Calculated properties

## ordered Ga<sub>0.6</sub>In<sub>0.4</sub>Sb (R3m)
LDA results
remark: doubtful
density of states within about 0.2 eV of the Fermi level: 0.028 states/eV per atom

## YAlO<sub>3</sub> (R32), N substitutional on O (next to 2 Al and 2 Y), 16.7% N
r²SCAN results
lattice constant a: 5.383 Å
lattice constant c: 13.96 Å
mean distance from the doped site to its 4 nearest neighbours: 2.106 Å
change in volume per atom: 2.327 %

## hcp Al(0001) (P6<sub>3</sub>/mmc), 7.0 Å film
MS2 results
work function: 3.89 eV
lab value: Al (phase not stated): work function 4.28 eV (electrode, literature value used for barrier calculation)

## Mg<sub>2</sub>TiGeO<sub>6</sub> (R3)
LDA results
formation energy: -2.80 eV per atom

## ScAlN2 (P4/mmm), neutral Al vacancy, 32-atom cell
r²SCAN results
largest spin moment on one atom: 0.099 μB

## WMoS3Te, Ta substituting for W in a sheet, 16.7% Ta
r²SCAN results
remark: doubtful
work function: 5.93 eV

## ordered Zn<sub>0.75</sub>Cd<sub>0.25</sub>O (Pm-3m)
MACE-MPA-0 (machine-learned potential) results
bulk modulus: 155 GPa

## ordered W<sub>0.5</sub>Mo<sub>0.5</sub>C (Pmm2), neutral Mo vacancy, 32-atom cell
GGA-PBEsol results
density of states within about 0.4 eV of the Fermi level: 0.299 states/eV per atom